Calculated properties

| Crystal | Space group | System | Theory | Remark | Result |
|---|---|---|---|---|---|
| zinc-blende indium monophosphide | F-43m, cubic | (Cd_In + P_In) complex, charge +1, Cs symmetry, local vibrational mode: the 7th highest of 9 found about its light atoms, in a phonon gap | r2SCAN | further local modes may be missing | fraction of the mode's kinetic energy localized on the defect's P atom 0.22; max. E_kin(atom)/E_kin(mode) among the 3 P atoms at 2.27 Å from the defect P 0.15; fraction of the mode's kinetic energy on one P atom 2.27 Å from the defect P (2nd largest among 3 such atoms) 0.11; fraction of the mode's kinetic energy on one P atom 2.23 Å from the defect P atom 0.10; mode kinetic energy fraction on the 3rd largest contributor of the 3 P neighbours 2.27 Å from the defect's P 0.08; displacement angle θ relative to ⟨100⟩ (defect P) 9 ° |
| 4H-carborundum | P63mc, hexagonal | (Mg_Si + C_i) complex, 4H polytype, charge +1, Cs symmetry, local vibrational mode: the 2nd highest of 8 | r2SCAN | may lie within the host's longitudinal optical band | kinetic energy distribution (KED) fraction for one carbon atom 1.89 Å from the defect's magnesium 0.54; fraction of the mode's kinetic energy on one C atom 1.52 Å from the defect C atom 0.09; fraction of the mode's kinetic energy localized on the defect's C atom 0.08; fraction of the mode's kinetic energy localized on the defect's Mg atom 0.08; kinetic energy distribution (KED) fraction for one silicon atom 2.32 Å from the defect's magnesium 0.02 |